Computed values

With PBE0-D3(BJ), we obtain for the gas-phase reaction SiH3(NEt2) → SiH2(NEt2) + H an interatomic distance from silicon to the hydrogen atom of the leaving ligand in the reactant of 1.497 Å, a summed Wiberg-Mayer bond order to the departing ligand of 0.89, a relaxed force constant of the breaking bond of 264 N/m, a sum of Bader atomic charges over the leaving ligand in the reactant of -0.69 e and an electronic dissociation energy to unrelaxed fragments of 369 kJ mol⁻¹.

Calculations on the gas-phase reaction SiH3(OtBu) → SiH2(OtBu) + H with PBE0-D3(BJ) yield an interatomic distance from silicon to the hydrogen atom of the leaving ligand in the reactant of 1.490 Å, a summed Wiberg-Mayer bond order to the departing ligand of 0.91, a relaxed force constant of the breaking bond of 274 N/m, a sum of Bader atomic charges over the leaving ligand in the reactant of -0.69 e and an electronic dissociation energy to unrelaxed fragments of 384 kJ mol⁻¹.

Calculations on the gas-phase reaction SiH3(Me-amd) → SiH2(Me-amd) + H (Me-amd: N,N'-dimethylacetamidinato) with PBE0-D3(BJ) yield an interatomic distance from silicon to the hydrogen atom of the leaving ligand in the reactant of 1.496 Å, a summed Wiberg-Mayer bond order to the departing ligand of 0.90, a relaxed force constant of the breaking bond of 262 N/m, a sum of Bader atomic charges over the leaving ligand in the reactant of -0.70 e and an electronic dissociation energy to unrelaxed fragments of 393 kJ mol⁻¹.